DFT results

B2 PtTi [Pm-3m, #221]; WC; calculated band gap 0.0 eV
CSi2O6 [C222]; MACE-MPA-0 (machine-learned potential); formation energy -2.2 eV per atom
ordered Ta<sub>0.6</sub>Nb<sub>0.4</sub>C [R-3m, #166], uniaxial [11-20] strain of +2%; LAK; density of states within about 0.2 eV of the Fermi level 0.318 states/eV per atom
F1 H2 Sc1 [P4/mmm, #123]; SevenNet-0 (machine-learned potential); volume 16 Å³ per atom